Simulation summary

compound	functional	remark	thermochemical threshold energy at 0 K [eV]
the gas-phase dissociative ionization e⁻ + BCl(NEtMe) → B(NEtMe)⁺ + Cl + 2 e⁻	ωB97M-V//ωB97X-D3(BJ)	not checked against measurements	11.76